Calculated properties

With r2SCAN, we obtain for VCu (space group Pm3̄m) a calculated E_gap of 0.0 eV.
Calculations on Pb₂Sn₂SeSTe₂ (space group Pm) with GW (G0W0@r2SCAN) (remark: doubtful: the cells may differ in a second way, such as a distortion that only some of them made, so their differences needn't come from the stated change) yield a calculated E_gap of 0.5 eV.